- In2HfS3 (P21/m), neutral In vacancy: r2SCAN+rVV10 change of the net moment by a vacancy 0.00 μB